Compound, Space group, Method, Result
HgMnGa4S8, "P-4, no. 81", r²SCAN, Neel temperature 9.5 K; mean field temperature 16 K; Curie Weiss temperature -22 K; magnon bandwidth 2.0 meV; fastest magnon speed 1.6 km/s; slowest magnon speed 0.48 km/s
C16H10ClN3O2Zn, "P21/m, no. 11", r²SCAN+rVV10, energy above hull 216 meV/atom; cohesive energy 5.32 eV/atom; density 1.91 g/cm³
Dy6Ni2Sn, "Immm, no. 71", r²SCAN, width of hyperbolic range 0.00 eV; mean interband ε2 from 800 to 2500 nm 39
gadolinium(III) iodate, "P21/c, no. 14", r²SCAN shifted to the HSE06 gap, onset of direct absorption at 1 per μm 5.04 eV; theoretical onset above band gap 0.13 eV; onset of direct absorption at 10 per μm 5.26 eV; direct absorption at 589 nm 0.00 per μm; efficiency of an ideal solar cell 0.5 μm thick by direct absorption 0.0 %
Sc3PS2, "Immm, no. 71", r²SCAN, elastic constant (C11) 185 GPa; elastic constant (C12) 36.7 GPa; elastic constant (C13) 81.9 GPa; elastic constant (C22) 249 GPa; elastic constant (C23) 38.9 GPa; elastic constant (C33) 176 GPa
Ta2V4Si3C3, "C2/c, no. 15", r²SCAN, unscreened plasma energy of free electrons 3.25 eV; least unscreened plasma energy over polarisations 2.45 eV; lowest plasmon 22.16 eV; sunlight absorbed by an opaque piece 44 %; daylight through a 10 nm film 29 %; width of hyperbolic range 0.00 eV
NaVSe2F2, P21, r²SCAN, "electrons per atom (filled shells, V 3d) 3.2; band centre from the Fermi level (filled shells, V 3d) -2.82 eV; electrons per atom (filled shells, Se 4p) 4.4; band centre from the Fermi level (filled shells, Se 4p) -2.41 eV; electrons per atom (filled shells, F 2p) 5.6; band centre from the Fermi level (filled shells, F 2p) -5.42 eV"
PaRu3H, Pm-3m, r²SCAN, states at the Fermi level 0.66 per eV per atom